compound	system	functional	remark	change in polarization across the wall [μC/cm²]
the 180° domain wall on (10-10) in wurtzite CuBr	the zigzag inversion boundary IDB*	r2SCAN+rVV10	not checked against measurements	60.5